First-principles data

r²SCAN gives LiBeH2(BH4) (#5) a magnetic moment of 0.00 μB per atom.
G0W0 from r2SCAN gives TlInCl2 (P21/m) a computed difference between the direct and fundamental G0W0 band gaps without excitonic effects of 0.13 eV.